Calculations on a surface O atom (bonded to Si, and to Mo of the adsorbate; 0.4 Å below the adsorbate-free surface's top heavy atom) beside the adsorbed product of the step O-MoCl4* + AlHMe2 → O-MoHCl3* + AlMe2Cl (earlier: MoCl5 binds at O-H and loses Cl as HCl) on silanol-terminated SiO2 (α-cristobalite, (101) face) with 4.9 single ≡Si–OH sites per nm² (coverage 0.61 per nm²) with r2SCAN on r2SCAN+rVV10 geometries (remark: the product may have lower forms) yield a ground-state Bader charge of O of -1.24 e and a Bader charge on core-ionised O, counting the hole's positive charge of -0.78 e.